Sn4Te5 (P-3m1), S substituting for Te (site 1 of 3), 5% S
functional: v2-sregTM
density of states within about 0.4 eV of the Fermi level: 0.466 states/eV per atom